isolated neutral C–Ba atom pair, energies in the center-of-mass system, classical scattering by the repulsive branch of the lowest state identified by scalar-relativistic MP2 (remark: not checked against measurements) => transport cross-section σtr at E = 100 eV 3.04 Å², transport cross-section σtr at E = 300 eV 1.74 Å², transport cross-section σtr at E = 1000 eV 0.810 Å², transport cross-section σtr at E = 3000 eV 0.353 Å²
dissociation step *CH3C(C)CH → *CH3CC + *CH on the (110) facet of Mo by harmonic transition-state theory on optB88-vdW//rev-vdW-DF2 (remark: the same calculation in rev-vdW-DF2 missed its lab check on barriers) => base-10 logarithm of the forward reaction rate constant in s⁻¹ at 200 °C 7.6, base-10 logarithm of the forward reaction rate constant in s⁻¹ at 300 °C 8.5, base-10 logarithm of the forward reaction rate constant in s⁻¹ at 400 °C 9.1, log10 kb (s⁻¹ per site, unit coverages) at 300 °C 0.8
gaseous MoO2S, name: dioxosulfidomolybdenum by ωB97M-V//ωB97X-D3(BJ) => contribution of sulfur 3p atomic orbitals to the molecular orbital that loses an electron on vertical ionization 83 %, contribution of oxygen 2p atomic orbitals to the molecular orbital that loses an electron on vertical ionization 13 %, rms radius of the orbital vacated by ionization without geometry relaxation 1.6 Å
hydroxylated monoclinic ZrO2(-111), with 4.5 bridging OH per nm², reaction C4H9S* + H2 → BuSH + H* at a full inhibitor layer of butanethiol (bound by BuSH + OH* → C4H9S* + H2O; 3.0 per nm²), 1.33 nm² cell, gas at 10 Pa by transition-state theory on HSE06-D3(BJ)//r2SCAN+rVV10 (remark: r2SCAN+rVV10 missed its lab check on layers' densities and losses; the reference surface relaxed to a lower form; the surface rearranged as it relaxed) => Arrhenius activation energy of the gaseous product's desorption step, 250 °C 1.20 eV, log10 k in s⁻¹ for the product desorption step at 250 °C 6.0